Simulation summary

trigonal NiRh2Ru7 (P3m1, no. 156) by LDA -> mean density of states in a window of roughly ±0.4 eV centred on EF 1.026 states/eV per atom
orthorhombic CaCuIn2 (Cmcm, no. 63), (010) face, 16.0 Å slab by PBEsol -> mean density of states in a window of roughly ±0.2 eV centred on EF 0.348 states/eV per atom
Ni5CuAl4 (P4/mmm), (110) surface, 8.1 Å film by HSE06 -> work function φ 4.78 eV
tetragonal lanthanum vanadate, tungsten dopant on a vanadium site, x_W = 25% by PBEsol (remark: doubtful) -> total spin moment per cell 0.404 μ_B, largest local magnetic moment (spin contribution) 0.072 μ_B
tetragonal Al4Ni3Rh (P4/mmm, no. 123), (110) face, 10.2 Å slab by BLYP -> work function φ 4.18 eV
monoclinic As4BGa2In (Cm, no. 8), (010) face, 3.9 Å slab by mBEEF -> ionization potential (IP) 5.68 eV
tetragonal CGeSi (I-4m2, no. 119), arsenic dopant on a silicon site, sublattice concentration 1/10 by HSE06 -> ΔE_sub 1.56 eV
monoclinic NiS4Zr2 (Cm, no. 8), (010) face, 7.3 Å slab by LDA (remark: doubtful: it includes the strain energy of another functional's geometry) -> surface energy σ 1.16 J/m2
orthorhombic Al6FeRu (Pmn21, no. 31) by PBEsol -> optical reflectance for 589 nm light 48.90 %, n(589 nm) 4.784, optical constant k at λ = 193 nm 2.662
cubic Nb2TiV (F-43m, no. 216), (110) face, 4.5 Å slab by PBEsol+SOC -> net spin moment 0.47 μB per atom
tetragonal Cu3La2MgZn4 (P-4m2, no. 115), neutral antisite copper on the magnesium sublattice, supercell of 40 atoms by r²SCAN+SOC -> mean density of states in a window of roughly ±0.4 eV centred on EF 0.672 states/eV per atom
tetragonal Co5VZn2 (I4/mmm, no. 139) by PBEsol -> mean density of states in a window of roughly ±0.4 eV centred on EF 1.151 states/eV per atom
GaIn2Se2Te, nanosheet by r2SCAN (remark: doubtful) -> ionization potential (IP) 5.73 eV
V5Cr6MoGe4 (C2) by MACE-MPA-0 (machine-learned potential) -> volume 12.9 A^3/atom
monoclinic Au4Ba3Pd4Pt (P2, no. 3) by PBEsol -> volume 20.8 A^3/atom
BaSrAg2Zn2 (P-3m1), (11-20) surface, 4.6 Å film by HSE06 -> calculated band gap Eg 0.00 eV
orthorhombic Ba2GaSe (Cmcm, no. 63), (001) face, 9.0 Å slab by r2SCAN -> mean density of states in a window of roughly ±0.2 eV centred on EF 0.344 states/eV per atom
LiP (P21/c), (010) surface, 4.9 Å film by r2SCAN -> calculated Eg^dir 0.319 eV
tetragonal Ag2Au4Ca (I4/mmm, no. 139) by HSE06 -> mean density of states in a window of roughly ±0.4 eV centred on EF 0.279 states/eV per atom
orthorhombic In5P2Sb3 (Immm, no. 71), (010) face, 11.5 Å slab by BEEF-vdW (remark: doubtful: it includes the strain energy of another functional's geometry) -> surface energy σ 0.21 J/m2
TiZnBi (I4/mmm) by HSE06 (remark: doubtful: it includes the strain energy of another functional's geometry) -> formation energy -0.24 eV atom⁻¹
orthorhombic HfRuSi (Pnma, no. 62) by PET-OMAD-S (machine-learned potential) -> volume 15.5 A^3/atom
trigonal HgBr2 (mercuric bromide) (P-3m1, no. 164), neutral interstitial bromine, 27-atom cell, Br-rich growth conditions by r²SCAN+D3(BJ) -> formation enthalpy 1.26 eV
MnS (I-4m2) by r2SCAN -> largest local magnetic moment (spin contribution) 4.267 μ_B; vs lab value: MnS (α, Fm-3m): ordered moment = 5 μB (for Mn, 4.2 K)